Au in Fm-3m / GGA-PBE / density of states within about 0.2 eV of the Fermi level: 0.293 states/eV per atom / mean Fermi velocity: 13.28 10⁵ m/s / shear modulus (Hill average): 19.41 GPa / Young's modulus (Hill average): 55.63 GPa / elastic constant C11: 153.5 GPa / elastic constant C12: 131.0 GPa; vs experimental value: shear modulus 28 GPa (fcc, 293 K), Young's modulus 80 GPa, C11 186 GPa (fcc, single crystal, 298 K), C12 162.8 GPa (A1, single crystal, 298 K, adiabatic)